- Sc5PdNi4 (P4/mmm), (110) surface, 4.5 Å film: SevenNet-0 (machine-learned potential) surface energy 1.00 J/m2
- Sc3Ga (P63/mmc), (10-10) surface, 10.7 Å film: r2SCAN meta-GGA surface energy 1.42 J/m2
- Cs6AlSb3 (010) (P21/m), 6.4 Å thick film: DFT (PBEsol) surface energy 0.20 J/m2
- SrLaAsS (11-20) (R3m), 4.3 Å thick film: SCAN (remark: doubtful: it includes the strain energy of another functional's geometry) surface energy 0.84 J/m2
- Sr2GaSbP (P21/m), (010) surface, 4.4 Å film: HSE06 hybrid DFT (remark: doubtful: it includes the strain energy of another functional's geometry) surface energy 0.63 J/m2
- 4H-silver (11-20) (P63/mmc), 7.2 Å thick film: r2SCAN+D3(BJ) surface energy 1.41 J/m2; vs measured: Ag (Fm-3m): mean surface energy 1.12 J/m² (at the melting point)
- YScO3 (yttrium scandate) (R-3), (10-11) face, 13.6 Å thick film: MACE-MPA-0+D3(BJ) (machine-learned potential) surface energy 1.97 J/m2
- Al5PAsSb3 (010) (Imm2), 8.4 Å thick film: HSE06 hybrid DFT surface energy 0.67 J/m2
- SrRuRhSi2 (I-4m2), (100) surface, 4.2 Å film: DFT (PBEsol) surface energy 1.83 J/m2
- FePd2Au (P4/mmm), (110) surface, 3.9 Å film: HSE06 hybrid DFT (remark: doubtful: it includes the strain energy of another functional's geometry) surface energy 1.37 J/m2
- Nb5Ge (Cmmm), (010) surface, 13.5 Å film: DFT (PBEsol) surface energy 2.76 J/m2
- In8Sn3 (100) (C2/m), 10.2 Å thick film: GAM (remark: doubtful: it includes the strain energy of another functional's geometry) surface energy 0.51 J/m2
- Au12Ge (001) (Im-3), 7.7 Å thick film: HSE06 hybrid DFT (remark: doubtful: it includes the strain energy of another functional's geometry) surface energy 0.83 J/m2
- Zn6S5Te (C2), (100) surface, 11.6 Å film: DFT (PBEsol) surface energy 0.51 J/m2
- Cs3IrF6 (010) (C2/m), 9.6 Å thick film: r2SCAN meta-GGA surface energy 0.34 J/m2
- ordered Rb0.5K0.5C (010) (Pnma), 11.4 Å thick film: HISS (remark: doubtful: it includes the strain energy of another functional's geometry) surface energy 0.25 J/m2